Simulation summary

HSE12s predicts that SrCaAgBi (F-43m) has a theoretical band gap of 0.2 eV.

HISS gives CrMnAl (I4mm) a density of states within about 0.2 eV of the Fermi level of 0.406 states/eV per atom, a mean Fermi velocity of 4.018 10⁵ m/s, a shear modulus (Hill average) of 153.1 GPa, a Young's modulus (Hill average) of 369.6 GPa, an elastic constant C11 of 429.4 GPa and an elastic constant C12 of 81.47 GPa.